Calculated properties

Cs2AuSbCl6 (Fm-3m, No. 225) by r2SCAN+rVV10 => mean atomic volume 30 Å3/atom
rock-salt MgS (Fm-3m) by GGA-PBE => magnetic moment 0.0 μ_B/atom
GeOsS (Pmn2_1, No. 31) by HSE06 hybrid DFT => calculated smallest direct gap 1.75 eV
OH2I2 (P21), no spin by r2SCAN+D4 => formation energy per atom -0.6 eV atom⁻¹
La3Co2Sn7 (Cmmm, No. 65) by GGA-PBE => formation energy per atom -0.6 eV atom⁻¹
Hf2CN (R-3m) by r2SCAN meta-GGA => formation energy per atom -1.6 eV atom⁻¹
NaAu(CO3)2 (Cmme) by r2SCAN meta-GGA => formation energy per atom -1.2 eV atom⁻¹
Li2VO2 (P-3m1) by r2SCAN meta-GGA => rigidity modulus 85 GPa, modulus of elasticity 207 GPa